First-principles data

Task: estimate the PBE+D3(BJ) result for InGa3Se4 in Cm, No. 8.
Answer: conduction-band effective mass 0.09 m_e

Q: What does r²SCAN+D3(BJ) give for 2H-SnS2 in P-3m1?
A: The conduction-band effective mass is 0.43 m_e.

Q: What does DFT (LDA) give for NbOBrI in C2, No. 5 (remark: doubtful)?
A: The conduction-band effective mass is 0.57 m_e.

Task: estimate the DFT-PBE result for Al6P3Sb2As in Pm, No. 6 (remark: doubtful).
Answer: conduction-band effective mass 0.23 m_e

Task: estimate the DFT (LDA) result for LaLuAl2O6 in I-42m, No. 121.
Answer: conduction-band effective mass 0.73 m_e

Task: estimate the DFT-PBE result for SnSi2Ge3 in Imm2, No. 44 (remark: doubtful: the gap is so narrow that the bands may be inverted).
Answer: conduction-band effective mass 0.12 m_e

Task: estimate the r²SCAN+D3(BJ) result for a nanosheet of Nb2SeS3Br4 in Cm, No. 8 (3 layers).
Answer: conduction-band effective mass 0.97 m_e

Task: estimate the DFT-r2SCAN result for MoTe4Br in P-1, No. 2.
Answer: conduction-band effective mass 0.44 m_e

Task: estimate the DFT-PBE result for In2ScN3 in Cmc21.
Answer: conduction-band effective mass 0.23 m_e

Q: What does DFT-r2SCAN give for InGaO3 in Cm, No. 8?
A: The conduction-band effective mass is 0.21 m_e.

Q: What does DFT-r2SCAN give for B4P3N in P-43m, No. 215?
A: The conduction-band effective mass is 0.45 m_e.

Q: What does DFT-PBE give for a nanosheet of HgSbSeS2?
A: The conduction-band effective mass is 0.33 m_e.

Task: estimate the WC result for SnGe2Si9 in Cm.
Answer: conduction-band effective mass 0.26 m_e

Task: estimate the revPBE+D3(BJ) result for berlinite AlPO4 in P3121.
Answer: conduction-band effective mass 0.54 m_e

Q: What does DFT-PBE give for MgSiO3 in C2/m, No. 12?
A: The conduction-band effective mass is 0.38 m_e.

Task: estimate the PBE+D3(BJ) result for PbMnCl2I2 in P2/m (remark: doubtful).
Answer: conduction-band effective mass 3.07 m_e